DFT results

compound & space group & system & theory & surface energy [J/m²] \\
\hline
Cs2MgP2O6 & #166 & (01-12)-oriented surface & r²SCAN+rVV10 & 0.49 \\
Li2In3Sn3 & #164 & (01-12)-oriented surface & DFT-r2SCAN & 0.50 \\